Calculated properties

PET-OMat-S (machine-learned potential) gives RuPt3Ni2 (P3m1) a volume per atom of 14.0 Å³/atom.
PET-MAD-S 1.6 (machine-learned potential) gives rocksalt magnesium selenide (#225) a volume per atom of 20.5 Å³/atom.
PBEsol+D3 gives CaAs2S4 (R-3m) a volume per atom of 20.4 Å³/atom.
DFT (PBEsol) predicts that cubic TaHfF$_{6}$ (#225) (remark: doubtful: a missing or small moment may come from starting with too little spin, or none) has a volume per atom of 17.4 Å³/atom.
rVV10 gives orthorhombic AgAuMg$_{2}$Sr (#42) a volume per atom of 24.9 Å³/atom.
r2SCAN meta-GGA predicts that orthorhombic Zn$_{3}$Se$_{2}$Te (#21) has a volume per atom of 22.3 Å³/atom.
SevenNet-l3i5 (machine-learned potential) gives rhombohedral CdMgSrAs$_{2}$O$_{8}$ (#146) a volume per atom of 13.4 Å³/atom.
MACE-MPA-0 (machine-learned potential) predicts that rhombohedral Mo$_{3}$NiSe$_{8}$ (#148) has a volume per atom of 19.0 Å³/atom.